SrLaBi in I4/mmm, (100) surface, 7.3 Å film by DFT (PBE) => E_surf 0.63 J m⁻²